Simulation summary

- a-InGaZnO$_{4}$ (cooling rate 270 K/ps), O atom (bonded to 3 In and 1 Zn; 3.06 Å from the defect) at an O vacancy holding one H (charge -1; as H on metal; the missing O was bonded to 1 In, 1 Ga and 2 Zn; nearest metals Ga at 1.9 Å, Zn at 2.1 Å, In at 2.3 Å, Ga at 2.4 Å and Zn at 2.5 Å): HSE06 on r2SCAN geometries (remark: such values missed their lab check; a learned potential made the glass; metals trap two of the electrons, and in HSE06 such forms are almost never as stable as charge +1) ¹⁷O NMR quadrupolar coupling parameter C_Q 3.42 MHz